{"compound": "CsAuICl2", "space_group": "#69", "method": "DFT-PBEsol", "remark": "doubtful: the cell and its end members may not have kept one structure", "ΔE_mix vs. I4/mmm CsAuCl3 and I4/mmm CsAuI3 [meV per atom]": 4.345}